BaS3 [P-421m], -2% biaxial strain in the (110) plane
functional: PET-OMat-S (machine-learned potential)
energy relative to the unstrained structure: 5.621 meV atom⁻¹
average in-plane stress (σ_xx + σ_yy)/2 (tensile > 0): -1.800 GPa

alpha-quartz SiO2, +1% equibiaxial strain in (0001), other strain components zero
functional: non-SCC DFTB (tight binding)
energy relative to the unstrained structure: 0.586 meV atom⁻¹
average in-plane stress (σ_xx + σ_yy)/2 (tensile > 0): 0.737 GPa